DFT results

When a C vacancy near the interface of nitrided SiO2 on the polar faces of 4H-SiC (3.2 Å into the 4H-SiC from interface 2, the C face, (000-1), of 4H-SiC against nitrided SiO2, at a site bonded to 4 Si) is calculated with HSE06 (remark: one site in one model; involves a charge that breaks a bond of the interface's own), the spin-only total magnetic moment of the supercell, charge state -1 is 1 μB, the minimum Si–Si distance across the vacancy (q = -1) is 2.70 Å and the largest atomic Hirshfeld spin population, on Si, charge state -1 is 0.33 μB.